DFT results

r2SCAN+SOC predicts that zinc-blende CdS (space group #216) has a undoped Seebeck coefficient (900 K) of -544 μV/K.
r2SCAN+SOC predicts that holes in In2SeS (space group R3m) (remark: The undoped crystal's own electrons and holes change the coefficient by 10 μV/K or more up to 10¹⁸ per cm³ at 300 K, up to 10¹⁹ at 600 K and up to 10²⁰ at 900 K, and the second set's often at heavier doping and lower temperature too. Those values, of which some even have their sign reversed, hang on the gap, and on giving electrons and holes the same relaxation time. r2SCAN usually makes a gap too narrow. HSE06 gives these bands a gap of 0.49 eV) has a Seebeck coefficient at 600 K (doping 1e+18 per cm³) of -3 μV/K, a Seebeck coefficient at 600 K (doping 1e+19 per cm³) of 227 μV/K, a Seebeck coefficient at 600 K (doping 1e+20 per cm³) of 186 μV/K and a Seebeck coefficient at 600 K (doping 1e+21 per cm³) of 59 μV/K.
r²SCAN predicts that ZnCa₂SrO₄ (space group #63) (remark: has imaginary modes) has a most imaginary phonon frequency of -70 cm-1, a highest phonon frequency of 651 cm-1 and a highest longitudinal phonon frequency at gamma of 651 cm-1.
r2SCAN+U predicts that VNaSi₂O₆ pyroxene (evaluated at temperature T = 600 K) has a lattice thermal conductivity (a) of 3.8 W/(m K), a lattice thermal conductivity (b) of 3.6 W/(m K) and a lattice thermal conductivity (c) of 6.1 W/(m K).
r²SCAN predicts that BaCa2Ti2H14 (space group I4/mmm) (at 600 K) has a frequency below which heat is carried in 100 nm grains (50%) of 70 cm-1 and a frequency below which heat is carried in 100 nm grains (90%) of 213 cm-1.
r2SCAN+U predicts that FeYTeO₆ (space group #163) (remark: without LO-TO splitting) has a highest zone-center phonon of 730 cm⁻¹.
HSE06+SOC predicts that positive charge carriers (holes) in CuAgS (space group #63) has a highest power factor over relaxation time (300 K) of 9.0 ×10¹⁰ W/(m K² s), a highest power factor over relaxation time (600 K) of 28 ×10¹⁰ W/(m K² s) and a highest power factor over relaxation time (900 K) of 51 ×10¹⁰ W/(m K² s).
r²SCAN gives Mn₃Sr₂Sb₂O₂ (space group #139) (evaluated at temperature T = 600 K) a cubic forces at classical thermal displacements percent of harmonic of 28, a four phonon percent of heat carrying phonons scattering of 16 and a tunnelling percent of conductivity of 14.
r2SCAN+U gives Co₂ZnSbO₆ (space group #1) a rms displacement along one axis at 298 K (Zn) of 0.083 Å, a rms displacement along one axis at 298 K (Co) of 0.069 Å, a rms displacement along one axis at 298 K (Sb) of 0.061 Å and a rms displacement along one axis at 298 K (O) of 0.078 Å.
r²SCAN gives Al₂Ca₃P₄ (space group #15) a percent change of axes for 1 percent of volume (a) of 0.30, a percent change of axes for 1 percent of volume (b) of 0.25 and a percent change of axes for 1 percent of volume (c) of 0.44.
r²SCAN predicts that layered perovskite TiLaNaO₄ (remark: without LO-TO splitting) has a highest zone-center phonon of 914 cm⁻¹.
r²SCAN gives KZn(BH4)3 (space group R3) (remark: signs depend on the cell's orientation) a second-harmonic coefficient (d11) of 0.68 pm/V, a second-harmonic coefficient (d22) of 0.17 pm/V, a second-harmonic coefficient (d33) of -0.12 pm/V and a second-harmonic coefficient (d31) of -0.04 pm/V.
r2SCAN+U gives Co₃NiLa₄O₁₂ (space group #2) (remark: without LO-TO splitting) a highest zone-center phonon of 646 cm⁻¹.
r²SCAN predicts that MoMg₂CaN₄ (space group #31) has an electronic permittivity of 4.93, an ionic permittivity of 5.27, a refractive index of 2.22, a birefringence of 0.057, a reflectance below the gap of 0.144 and an electronic polarisability of 15.1 Å³ per formula unit.
r²SCAN predicts that olivine-type Mn2SiS4 (space group Pnma) (at 600 K) has a cubic forces at classical thermal displacements percent of harmonic of 25, a four phonon percent of heat carrying phonons scattering of 16 and a tunnelling percent of conductivity of 26.
r²SCAN predicts that SnZn₂O₄ (space group #91) (remark: signs depend on the cell's orientation) has an electrons' part of the Pockels coefficient (r41) of 0.00 pm/V.
HSE06+SOC predicts that holes in AuInSnSe3 (space group Cmcm) has a Seebeck coefficient at 900 K (doping 1e+18 per cm³) of 125 μV/K, a Seebeck coefficient at 900 K (doping 1e+19 per cm³) of 342 μV/K, a Seebeck coefficient at 900 K (doping 1e+20 per cm³) of 182 μV/K and a Seebeck coefficient at 900 K (doping 1e+21 per cm³) of 55 μV/K.
HSE06+SOC gives NiW₂B₂ (space group #71) a undoped Seebeck coefficient (a, 300 K) of 21 μV/K, a undoped Seebeck coefficient (a, 600 K) of 38 μV/K, a undoped Seebeck coefficient (a, 900 K) of 41 μV/K, a undoped Seebeck coefficient (b, 300 K) of -16 μV/K, a undoped Seebeck coefficient (b, 600 K) of -6 μV/K and a undoped Seebeck coefficient (b, 900 K) of 18 μV/K.
r²SCAN predicts that NaCaBe₂B₂O₆F (space group #9) (remark: signs depend on the cell's orientation) has a second-harmonic coefficient (d11) of 0.37 pm/V, a second-harmonic coefficient (d32) of 0.26 pm/V, a second-harmonic coefficient (d31) of -0.25 pm/V, a second-harmonic coefficient (d13) of 0.21 pm/V, a second-harmonic coefficient (d12) of 0.15 pm/V and a second-harmonic coefficient (d33) of -0.03 pm/V.
HSE06+SOC predicts that HgAg₂GeTe₂Se₂ (space group #5) has a undoped conductivity over relaxation time (best conducting, 300 K) of 0.00014 ×10¹⁸ per Ω m s, a undoped conductivity over relaxation time (best conducting, 600 K) of 0.032 ×10¹⁸ per Ω m s, a undoped conductivity over relaxation time (best conducting, 900 K) of 0.26 ×10¹⁸ per Ω m s, a undoped conductivity over relaxation time (second, 300 K) of 0.00011 ×10¹⁸ per Ω m s, a undoped conductivity over relaxation time (second, 600 K) of 0.029 ×10¹⁸ per Ω m s and a undoped conductivity over relaxation time (second, 900 K) of 0.25 ×10¹⁸ per Ω m s.
r²SCAN predicts that low kalsilite (AlKSiO₄) has a formation energy of -3.0 eV per atom. When it is measured, the formation enthalpy is -2131.4 kJ/mol (kalsilite, 298.15 K).
r²SCAN gives Cu2Cr3SnS8 (space group R-3m) a states at Fermi level with spin-orbit coupling of 0.39 per eV per atom.
r2SCAN+U gives Ca2NbWO6 (space group P21/c) (at 600 K) a frequency below which heat is carried in 100 nm grains (50%) of 79 cm-1 and a frequency below which heat is carried in 100 nm grains (90%) of 277 cm-1.
r²SCAN gives beta-Hf₂O₉P₂ an electron Frohlich coupling of 4.68, an electron polaron binding of 370 meV, a hole Frohlich coupling of 6.09 and a mean longitudinal polar phonon of 73 meV.